{"formula": "NbSe2", "sg": "P63/mmc, #194", "case": "Al substituting for Nb (site 1 of 2), 1-in-12 replacement", "xc": "r2SCAN+D3(BJ)", "a-axis lattice constant [Å]": 3.493, "lattice parameter c [Å]": 24.86, "doped-site bond distance d_avg, averaged over the 6 nearest neighbours [Å]": 2.529, "atomic volume change ΔΩ/Ω0 [%]": 0.889}
{"formula": "α-K2Bi8Se13", "case": "As substituting for Bi (site 2 of 4), 1-in-16 replacement", "xc": "HSE06", "a-axis lattice constant [Å]": 4.182, "cell parameter along the b axis [Å]": 12.28, "lattice parameter c [Å]": 13.91, "doped-site bond distance d_avg, averaged over the 6 nearest neighbours [Å]": 2.864, "atomic volume change ΔΩ/Ω0 [%]": -0.243}